At the r²SCAN-D4//PBE0-D3(BJ) level, the gas-phase reaction ZrF(OMe)3 → Zr(OMe)3 + F (remark: not checked against measurements) shows a bond dissociation enthalpy at 298 K of 641.6 kJ mol⁻¹.
At the ωB97M(2)//PBE0-D3(BJ) level, the gas-phase reaction Ti(NMe2)(OH)3 → Ti(NMe2)(OH)2 + OH (remark: not checked against measurements) shows a bond dissociation enthalpy at 298 K of 446.6 kJ mol⁻¹.
According to ωB97M-V//PBE0-D3(BJ), the gas-phase reaction Ni(C2Me2)(CO)3 → Ni(CO)3 + butyne (C2Me2: 2-butyne, butyne: 2-butyne) (remark: this method missed its lab check) has a bond dissociation enthalpy at 298 K of 51.6 kJ mol⁻¹, a reaction free energy at 298 K and 1 bar of 8 kJ mol⁻¹, a reaction free energy at 500 K and 1 bar of -23 kJ mol⁻¹ and a reaction free energy at 700 K and 1 bar of -54 kJ mol⁻¹.
According to r²SCAN-D4//PBE0-D3(BJ), the gas-phase reaction BCl3(NCMe) → BCl3 + MeCN (NCMe: acetonitrile) (remark: this method missed its lab check) has a bond dissociation enthalpy at 298 K of 35.0 kJ mol⁻¹.
At the PBE0-D3(BJ) level, the gas-phase reaction WF4Cl2 → WF4Cl + Cl shows a bond dissociation enthalpy at 298 K of 289.2 kJ mol⁻¹ and an entropy change of the reaction at 298 K and 1 bar of 158 J/(mol K).
At the ωB97M(2)//PBE0-D3(BJ) level, the gas-phase reaction ZrCl3(iPr-amd) → ZrCl3 + iPr-amd (iPr-amd: N,N'-diisopropylacetamidinato) (remark: not checked against measurements) shows a bond dissociation enthalpy at 298 K of 472.8 kJ mol⁻¹.
According to r²SCAN-D4//PBE0-D3(BJ), the gas-phase reaction Mg(NHMe)2 → Mg(NHMe) + NHMe (remark: not checked against measurements) has a bond dissociation enthalpy at 298 K of 279.3 kJ mol⁻¹.
At the ωB97M-V//PBE0-D3(BJ) level, the gas-phase reaction RuH2(PF3)4 → RuH2(PF3)3 + PF3 (remark: this method missed its lab check) shows a bond dissociation enthalpy at 298 K of 182.8 kJ mol⁻¹, a reaction free energy at 298 K and 1 bar of 132 kJ mol⁻¹, a reaction free energy at 500 K and 1 bar of 95 kJ mol⁻¹ and a reaction free energy at 700 K and 1 bar of 59 kJ mol⁻¹.